Simulation summary

We ran r²SCAN on ordered PdIn0.75Al0.25 [R3, No. 146] and found that its nearest-neighbour Pd–Al distance is 2.54 Å and its nearest-neighbour Pd–In distance is 2.71 Å. When MgNiRh2 [I-4m2, No. 119] is calculated with r²SCAN, the nearest-neighbour Mg–Rh distance is 2.65 Å and the nearest-neighbour Ni–Rh distance is 2.65 Å. We ran r²SCAN on Li2PbHgF8 [C2/m] and found that its nearest-neighbour Li–F distance is 1.93 Å, its nearest-neighbour Pb–F distance is 2.03 Å and its nearest-neighbour Hg–F distance is 2.09 Å. When Fe2TeS3 [Pm] is calculated with r²SCAN, the nearest-neighbour Fe–S distance is 2.26 Å and the nearest-neighbour Te–S distance is 2.46 Å. We ran r2SCAN+U on Cl6Li2Pu [P42/mnm, No. 136] and found that its nearest-neighbour Li–Cl distance is 2.56 Å and its nearest-neighbour Pu–Cl distance is 2.61 Å. When Cu2Ge2Li3 [R-3m, No. 166] is calculated with r²SCAN, the nearest-neighbour Cu–Ge distance is 2.45 Å, the nearest-neighbour Li–Cu distance is 2.55 Å and the shortest Li–Li bond length is 2.60 Å. We ran r²SCAN on Na3Np3HfS8 [R-3m] and found that its nearest-neighbour Hf–S distance is 2.58 Å, its nearest-neighbour Np–S distance is 2.79 Å and its nearest-neighbour Na–S distance is 2.91 Å. We ran r²SCAN on FeHf6P2 [P-62m, No. 189] and found that its nearest-neighbour Hf–Fe distance is 2.53 Å and its nearest-neighbour Hf–P distance is 2.78 Å. When CuF6KSc [C2, No. 5] is calculated with r2SCAN+U, the nearest-neighbour Cu–F distance is 1.93 Å, the nearest-neighbour Sc–F distance is 1.96 Å and the nearest-neighbour K–F distance is 2.65 Å. We ran r2SCAN+rVV10 on K2TmSbTe4 [P2/m] and found that its nearest-neighbour Tm–Te distance is 3.05 Å, its nearest-neighbour Sb–Te distance is 3.08 Å and its nearest-neighbour K–Te distance is 3.48 Å. When C10H12O3 [P-1] is calculated with r2SCAN+rVV10, the nearest-neighbour H–O distance is 1.02 Å, the nearest-neighbour C–H distance is 1.08 Å, the nearest-neighbour C–O distance is 1.23 Å and the shortest C–C bond length is 1.39 Å. When LaPd3Ge2 [P63/mmc] is calculated with r²SCAN, the nearest-neighbour Pd–Ge distance is 2.52 Å, the shortest Pd–Pd bond length is 2.76 Å and the nearest-neighbour La–Ge distance is 3.20 Å. When Al5Sr4 [P63/mmc, No. 194] is calculated with r²SCAN, the shortest Al–Al bond length is 2.74 Å and the nearest-neighbour Sr–Al distance is 3.38 Å. When In2SbSc5 [I4/mcm, No. 140] is calculated with r²SCAN, the nearest-neighbour Sc–In distance is 2.96 Å and the nearest-neighbour Sc–Sb distance is 3.14 Å. When ordered Cs0.5Rb0.5CaBi [P4mm, No. 99] is calculated with r2SCAN+rVV10, the nearest-neighbour Ca–Bi distance is 3.22 Å, the nearest-neighbour Cs–Bi distance is 3.84 Å and the nearest-neighbour Rb–Bi distance is 3.86 Å. We ran r²SCAN on Al3Ca7N2 [Cmmm, No. 65] and found that its nearest-neighbour Ca–N distance is 2.31 Å, its shortest Al–Al bond length is 2.87 Å and its nearest-neighbour Ca–Al distance is 3.21 Å.